DFT results

PBEsol on HSE06 geometries gives a zirconium-for-aluminum substitution next to a titanium-for-aluminum substitution in AlN (charge 0, spin 1, about Cs symmetry, nucleus: Al with 4 N at 1.88 to 1.91 Å, 3.02 Å from the atom with the most spin, mean of 2 alike) (remark: the ground state is unsure; the isotropic part lacks core polarization) an isotropic ²⁷Al HFCC of 5.77 MHz and an axial part b of the aluminum-27 hyperfine interaction (A∥ = A_iso + 2b) of 0.48 MHz.
r2SCAN on HSE06 geometries gives a nitrogen-for-oxygen substitution next to a magnesium-for-aluminum substitution in alpha-Al2O3 (charge 0, spin 1, about C1 symmetry, nucleus: Al with 5 O at 1.84 to 1.97 Å and 1 N at 1.91 Å, 1.91 Å from the atom with the most spin) (remark: the isotropic part lacks core polarization) an isotropic ²⁷Al HFCC of -22.4 MHz and an axial part b of the aluminum-27 hyperfine interaction (A∥ = A_iso + 2b) of 1.08 MHz.